MS-PBEl gives Co2N (Pnnm) (+1.8% shear strain between [001] and [100]) a D(E) averaged from about 0.2 eV below to about 0.2 eV above EF of 0.750 states/eV per atom, a strain-induced change in total energy of 1.014 meV per atom and a stress in shear of 1.999 GPa.
WC predicts that InCuScY (F-43m, no. 216) has a D(E) averaged from about 0.2 eV below to about 0.2 eV above EF of 0.890 states/eV per atom and a mean Fermi speed of 2.107 10⁵ m/s.